Simulation summary

In3P2Sb (I-4m2), (100) surface, 4.4 Å film by PBEsol (remark: doubtful: it includes the strain energy of another functional's geometry) → surface energy σ 0.46 J m⁻²
tetragonal HgTeWO6(100) surface (P-42_1m), 5.3 Å thick film by PBE → surface energy σ 0.20 J m⁻²
orthorhombic Ga2AlSbAs2(100) surface (Imm2), 6.2 Å thick film by revTPSS (remark: doubtful: it includes the strain energy of another functional's geometry) → surface energy σ 0.62 J m⁻²
rhombohedral Ga2AlB2P5(11-20) surface (R3m), 5.4 Å thick film by PBE+D3(BJ) (remark: doubtful: it includes the strain energy of another functional's geometry) → surface energy σ 1.01 J m⁻²
Hf4ZrN5 (Immm), (010) surface, 9.1 Å film by r²SCAN (remark: doubtful: it includes the strain energy of another functional's geometry) → surface energy σ 1.74 J m⁻²
trigonal NiPd(10-10) surface (P-3m1), 4.7 Å thick film by SevenNet-0 (machine-learned potential) → surface energy σ 1.23 J m⁻²
trigonal TaW2(10-10) surface (P-3m1), 11.8 Å thick film by EAM (force field) → surface energy σ 2.83 J m⁻²
cotunnite-type CaH2(100) surface, 5.9 Å thick film by PBE+D3 (remark: doubtful: it includes the strain energy of another functional's geometry) → surface energy σ 0.77 J m⁻²
trigonal Al2O3(0001) surface (P3_121), 5.5 Å thick film by PET-OMAD-S (machine-learned potential) → surface energy σ 1.48 J m⁻²; vs expt.: Al2O3 (phase not stated): mean surface energy 0.905 J/m² (face)
Zr2AlN MAX phase(10-10) surface, 14.0 Å thick film by LDA (remark: doubtful: it includes the strain energy of another functional's geometry) → surface energy σ 2.55 J m⁻²
cubic TiNbRu2(110) surface (Fm-3m), 8.9 Å thick film by SevenNet-l3i5 (machine-learned potential) → surface energy σ 1.56 J m⁻²
Pd3P (Pnma), (010) surface, 7.4 Å film by r²SCAN (remark: doubtful: it includes the strain energy of another functional's geometry) → surface energy σ 1.30 J m⁻²
hcp Co(0001) surface, 9.9 Å thick film by PBEsol → surface energy σ 2.55 J m⁻²; vs expt.: Co (β (HCP), P63/mmc): mean surface energy 2.1 J/m²
orthorhombic CsSrCl3(110) surface (Cmcm), 8.3 Å thick film by MACE-MPA-0 (machine-learned potential) → surface energy σ 0.25 J m⁻²
KLaC2O6 (Pmn21), (100) surface, 7.7 Å film by PBE+D3(BJ) (remark: doubtful: it includes the strain energy of another functional's geometry) → surface energy σ 0.91 J m⁻²
rhombohedral RuNiAl4(11-20) surface (R-3m), 6.1 Å thick film by PET-OMat-S (machine-learned potential) → surface energy σ 1.37 J m⁻²
trigonal Te(0001) surface, 13.9 Å thick film by PBEsol (remark: doubtful: it includes the strain energy of another functional's geometry) → surface energy σ 0.50 J m⁻²
EuB6 (Pm-3m), (110) surface, 5.8 Å film by r2SCAN+rVV10 (remark: doubtful: it includes the strain energy of another functional's geometry) → surface energy σ 3.28 J m⁻²
trigonal Al3P2As(11-20) surface (P3m1), 9.8 Å thick film by r²SCAN (remark: doubtful: it includes the strain energy of another functional's geometry) → surface energy σ 0.96 J m⁻²
trigonal InAl2N3(11-20) surface (P3m1), 6.5 Å thick film by r²SCAN → surface energy σ 1.77 J m⁻²
hexagonal Cs2TiPCl(11-20) surface (P-6m2), 6.4 Å thick film by r²SCAN (remark: doubtful: it includes the strain energy of another functional's geometry) → surface energy σ 0.17 J m⁻²
orthorhombic MoCoSi(100) surface (Pnma), 12.1 Å thick film by PBE → surface energy σ 3.09 J m⁻²
orthorhombic Mn2Fe3(010) surface (Fmmm), 3.9 Å thick film by MEAM (force field) → surface energy σ 2.00 J m⁻²
tetra-auricupride (AuCu), (110) slab, 16.0 Å thick film by PBE (remark: doubtful: it includes the strain energy of another functional's geometry) → surface energy σ 1.11 J m⁻²